Formula & Space group & Case & Functional & Remark & Result \\
\hline
HfZrN2 & Pmmn & neutral Hf vacancy, 32-atom cell & v2-sregTM & - & electronic density of states near the Fermi level (within about 0.4 eV) 0.275 states/eV per atom \\
Y2FeCo3 & P63/mmc & - & r²SCAN & doubtful: it includes the strain energy of another functional's geometry & formation energy per atom -0.07 eV atom⁻¹ \\
Ti8Al2C3NO2 & Cm & - & r²SCAN & - & average volume per atom 11.7 Å3/atom \\
ZrMnIr & C2/m & rhenium substitutional on manganese (Re_Mn), 1 in 12 & HSE & - & electronic density of states near the Fermi level (within about 0.4 eV) 0.591 states/eV per atom; spin polarisation near the Fermi level -1.36 %; total spin magnetic moment of the cell 2.855 μ_B; maximum site-projected spin moment 3.698 μ_B \\
CaScZnGa & F-43m & (1 1 0)-oriented surface, 7.3 Å film & LDA & - & electronic density of states near the Fermi level (within about 0.2 eV) 0.665 states/eV per atom \\
Pd5Sn & Cmme & (1 1 0)-oriented surface, 4.5 Å film & r²SCAN & - & work function 5.01 eV \\
Ba3ScTi2O9 & P-3m1 & neutral O vacancy (next to 1 Sc and 1 Ti), 30-atom cell & r²SCAN & - & maximum site-projected spin moment 0.000 μ_B \\
MnAu3 & P63/mmc & (0001) surface, 11.7 Å film & optPBE-vdW & not the ground state & electronic density of states near the Fermi level (within about 0.2 eV) 0.474 states/eV per atom; maximum site-projected spin moment 4.081 μ_B \\
TaW3 & - & thin (010)-oriented layer, about 9 Å thick ({110} on the underlying cubic axes), with Nb for the outermost Ta & HSE & - & electronic density of states near the Fermi level (within about 0.2 eV) 0.509 states/eV per atom \\
ordered Mg0.5Cd0.5Se0.75Te0.25 & R3m & neutral tellurium on the cadmium site (Te_Cd) (next to 1 Se and 3 Te), 32-atom cell, from the pure elements & HSE & doubtful: it includes the strain energy of another functional's geometry & defect formation enthalpy ΔH_f 2.70 eV \\
GaAl4P4As & Cm & (010) surface, 3.9 Å film & LAK & doubtful: it includes the strain energy of another functional's geometry & specific surface energy 0.77 J m-2 \\
BeZn2Te3 & Imm2 & (1 0 0)-oriented surface, 8.4 Å film & GGA-PBEsol & - & E_vac − E_CBM 3.30 eV \\
Pt5Ag3 & Cmmm & neutral silver monovacancy (V_Ag) (next to 4 Ag and 8 Pt), 32-atom cell & GGA-PBEsol & - & electronic density of states near the Fermi level (within about 0.4 eV) 0.888 states/eV per atom \\
PtNi3 & R-3m & (10-10)-oriented surface, 4.5 Å film & GGA-PBEsol & - & net magnetization 0.64 μ_B/atom \\
Ge7Si4C3 & R3m & neutral silicon monovacancy (V_Si) (site 4 of 4), 42-atom cell, from the pure elements & GGA-PBEsol & - & defect formation enthalpy ΔH_f 1.93 eV \\
Hf2VC3 & I4/mmm & (110) surface, 4.5 Å film & HSE & - & calculated band-gap energy 0.00 eV \\
Hf8Zr2C7N & Pm & middle pair & HSE & doubtful: it includes the strain energy of another functional's geometry & binding energy E_b of the defect pair (negative for attraction) 0.052 eV \\
KCaAs & P4/nmm & (1 0 0)-oriented surface, 10.1 Å film & HSE & - & E_vac − E_CBM 2.03 eV \\
LaPtAuSi2 & P4/nmm & - & GGA-PBEsol & without LO-TO splitting & ω_max(Γ) 357 cm-1 \\
AlPS4 & C2/m & sheet, 1 layer & r2SCAN+D3(BJ) & - & E_vac − E_CBM 3.93 eV \\
La3FeAl3Si2 & P-62m & (10-10)-oriented surface, 18.3 Å film & r²SCAN & - & work function 2.83 eV \\
KHfO3 & C2/c & (0 1 0)-oriented surface, 11.4 Å film & HSE12s & - & calculated band-gap energy 1.07 eV \\
ordered Mg0.2Cd0.8Se0.4Te0.6 & Cm & (0 1 0)-oriented surface, 4.5 Å film & GGA-PBEsol & - & specific surface energy 0.26 J m-2 \\
rock-salt InAs & Fm-3m & Pd substituting for In, 1 in 16 & HSE & doubtful & ΔE_sub -0.49 eV \\